DFT results

BaCaSe (space group No. 129) was studied in r²SCAN, where its density equals 3.56 g/cm³ and its cohesive energy equals 3.76 eV/atom.